First-principles data

Crystal & Space group & Functional & Volume [Å3/atom] \\
\hline
LiCr2F6 & P321 & r2SCAN+U & 11 \\
Ti2MnCo & Fm-3m, cubic & r²SCAN & 13 \\
ScPtCd & Cmcm, orthorhombic & r²SCAN & 19 \\
CsCaFeTe3 & Cmcm, orthorhombic & r2SCAN+rVV10 & 36 \\
Be3(SO4)2Cl2 & I-4, tetragonal & HSE & 14 \\
GeH3Cl & Cmc21, orthorhombic & r2SCAN+rVV10 & 16 \\
CrB-type LaGa & Cmcm & r²SCAN & 28 \\
MnPtO4 & Fdd2, orthorhombic & r2SCAN+U & 10 \\